According to r²SCAN, tetragonal NbTiGe (space group I4/mmm, #139) has a field gradient Vzz (Ti) of -4.33 ×10²¹ V/m², a field gradient's asymmetry (Ti) of 0.00, a quadrupole coupling size (Ti) of 25.9 MHz, a highest NQR line (Ti) of 5.54 MHz, a field gradient Vzz (Nb) of -2.80 ×10²¹ V/m² and a field gradient's asymmetry (Nb) of 0.66. According to r²SCAN, hexagonal Nb$_2$Si (space group P$\bar{6}$2m, #189) has a computed band gap of 0.00 eV. At the r²SCAN level, trigonal CsLaSe$_2$O$_8$ (space group P$\bar{3}$, #147) shows a field gradient Vzz (Cs) of 5.31 ×10²¹ V/m², a field gradient's asymmetry (Cs) of 0.00, a quadrupole coupling size (Cs) of 0.440 MHz, a highest NQR line (Cs) of 0.094 MHz, a field gradient Vzz (La) of -7.88 ×10²¹ V/m² and a field gradient's asymmetry (La) of 0.00. According to r²SCAN, monoclinic CuTl$_2$AsO$_4$ (space group P2$_1$, #4) has an electrons per atom (filled shells, Tl 6s) of 1.8, a band centre from the valence band top (filled shells, Tl 6s) of -4.03 eV, an electrons per atom (filled shells, Tl 6p) of 0.7, a band centre from the valence band top (filled shells, Tl 6p) of -3.59 eV, an electrons per atom (filled shells, Cu 3d) of 9.6 and a band centre from the valence band top (filled shells, Cu 3d) of -1.29 eV. At the r²SCAN level, MgZr2Cu (space group P4mm) shows an energy of formation of -0.07 eV/atom. According to r2SCAN+rVV10, monoclinic C$_4$H$_{10}$N$_2$O (space group P2$_1$/c, #14) has an energy of formation of -0.35 eV/atom. According to r2SCAN+rVV10, C26H26F2O2Ti (space group C2) has a mean Bader basin volume (Ti) of 8.1 Å³, a mean Bader basin volume (H) of 6.5 Å³, a mean Bader basin volume (C) of 10.5 Å³, a mean Bader basin volume (O) of 13.8 Å³ and a mean Bader basin volume (F) of 14.9 Å³. At the r2SCAN+rVV10 shifted to the HSE06 gap level, rhombohedral OsLa$_7$Br$_{12}$ (space group R$\bar{3}$, #148) shows a refractive index at 589 nm (across c) of 2.31 and a refractive index at 589 nm (along c) of 2.12. At the r²SCAN level, BaGe5 (space group Imma) shows a states at the Fermi level of 0.23 per eV per atom. According to r²SCAN, tetragonal Ga$_3$AuSr (space group I4mm, #107) has a mean Bader charge (Sr) of 1.41 e, a mean Bader charge (Au) of -1.23 e and a mean Bader charge (Ga) of -0.06 e. At the r²SCAN level, monoclinic ScPtF$_7$ (space group P2$_1$/c, #14) shows an electron density of states mass of 5.2 m_e, an effective density of conduction states at 300 K of 3e+20 per cm³, a distance to the next conduction band of 0.00 eV, a hole mass of 7.6 m_e, a hole density of states mass of 11 m_e and an effective density of valence states at 300 K of 8.8e+20 per cm³. At the r²SCAN level, the 193Ir Mössbauer effect in monoclinic ordered IrGe$_{0.5}$Si$_{0.5}$ (space group P2$_1$/m, #11) shows a mean isomer shift against Ir metal of -0.45 mm/s. According to r²SCAN, orthorhombic Al$_3$Pt$_2$La$_5$ (space group Cmcm, #63) has an electrons per atom (filled shells, Al 3p) of 2.1 and a band centre from the Fermi level (filled shells, Al 3p) of -1.76 eV. At the r²SCAN level, tetragonal Sn$_9$La$_2$Ca (space group P4/mmm, #123) shows an energy of formation of -0.49 eV/atom. At the r2SCAN shifted to the HSE06 gap level, rhombohedral PuSc$_3$Li$_4$Se$_8$ (space group R$\bar{3}$m, #166) shows a refractive index at long wavelengths of 2.62, an electronic permittivity of 6.85, a refractive index at 589 nm of 2.77, a birefringence at long wavelengths of 0.240, a birefringence at 589 nm of 0.388 and an onset of direct absorption at 1 per μm of 1.76 eV. According to HSE06, rhombohedral TaTl$_3$Se$_3$S (space group R3m, #160) has a computed band gap of 2.68 eV. At the r2SCAN+rVV10 level, monoclinic TbPm$_2$K$_3$Se$_6$ (space group C2/m, #12) shows a volume of 29.6 Å³/atom. At the r²SCAN level, rhombohedral Al$_6$Ag (space group R$\bar{3}$m, #166) shows a shear modulus of 41.5 GPa, a Young's modulus of 109 GPa, a Poisson ratio of 0.31, a density of 3.97 g/cm³, a hydrostatic bulk modulus of 96.2 GPa and a universal anisotropy index of 0.21. At the r²SCAN level, tetragonal YLa$_2$Si$_2$ (space group P4/mbm, #127) shows a permittivity at 633 nm (ε1) of 4.3 and a permittivity at 633 nm (ε2) of 20. At the r2SCAN+rVV10 level, Ba3GaSb3 (space group Cmce) shows an energy of formation of -1.12 eV/atom. At the r²SCAN level, HoNiAl4 (space group Cmcm) shows a mean interband ε2 from 800 to 2500 nm of 37. At the r2SCAN shifted to the HSE06 gap + spin-orbit coupling level, scheelite-type W$_2$BiNaO$_8$ (space group I$\bar{4}$, #82) shows an onset of direct absorption at 1 per μm of 4.13 eV, a computed onset above band gap of 0.44 eV, an onset of direct absorption at 10 per μm of 4.20 eV, a direct absorption at 589 nm of 0.00 per μm and an efficiency of an ideal solar cell 0.5 μm thick by direct absorption of 0.0 %. At the r2SCAN+rVV10 level, monoclinic C$_9$H$_8$O (space group P2$_1$/c, #14) shows a gap slope with pressure of -92.1 meV/GPa, a computed gap slope with log volume of 1.07 eV, a computed least direct gap slope with log volume of 0.75 eV and a hydrostatic bulk modulus of 11.6 GPa. According to r2SCAN+rVV10, orthorhombic SrPoS$_3$ (space group Pna2$_1$, #33) has a volume of 26.7 Å³/atom.